DFT results

At the r2SCAN level, the (101) surface of orthorhombic Mg$_2$OS (space group Pmmn) (terminated by S over MgO, from the bulk band edges) shows an ionization potential of 6.26 eV.
According to r2SCAN, the (001) surface of monoclinic Mn$_3$Zn$_3$O$_8$ (space group C2/m) (terminated by Mn over Zn, from the bulk band edges) has an ionization potential of 2.48 eV.